Calculated properties

| Crystal | System | Theory | Remark | log10 of the ZPE-corrected reverse rate constant in s⁻¹ at 125 °C | log10 of the ZPE-corrected reverse rate constant in s⁻¹ at 400 °C |
|---|---|---|---|---|---|
| SiO2 on (110)-oriented Si | Si dangling bond (backed by three Si, a centre of the Pb family) near the interface, 0.7 Å into the Si from interface 2, total charge 0, reaction: Si• + H2O → Si-OH + H | HISS + transition-state theory with a kT/h prefactor | one path at one site in one model; the bonds that change differ from those named; the released atom ends up bonded, not free; the products have a lower arrangement; not checked against measurements | 5.9 | 9.0 |
| an O vacancy near the interface of amorphous Al2O3 on amorphous InGaZnO4 | 6.6 Å into the amorphous InGaZnO4 from interface 2, total charge +2, reaction: H in the O vacancy + H on a nearby anion → the vacancy + H2 | HISS + transition-state theory with a kT/h prefactor | one path at one site in one model; not checked against measurements | 1.4 | 6.4 |
| Si dangling bond back-bonded to one Ge, one O and one Si near the interface of HfO2/SiO2 on Si0.75Ge0.25(001) pseudomorphically strained to Si | 0.6 Å into the Si0.75Ge0.25 from interface 1, the upper (001) face of Si0.75Ge0.25 against SiO2, total charge +1, reaction: Si-H + H on an anion → bare Si + H2 | r2SCAN + transition-state theory with a kT/h prefactor | one path at one site in one model; the same calculation in HSE06 missed its lab check | 8.4 | 10.5 |
| SiO2 on pseudomorphic Si0.75Ge0.25(001) with the in-plane lattice constant of Si | Si dangling bond (backed by two Si and one Ge, a model of the Pb1 centre) near the interface, 1.0 Å into the Si0.75Ge0.25 from interface 1, total charge 0, reaction: Si-H + HF → Si-F + H2 | HISS + transition-state theory with a kT/h prefactor | one path at one site in one model; the products have a lower arrangement; not checked against measurements | -8.3 | 0.6 |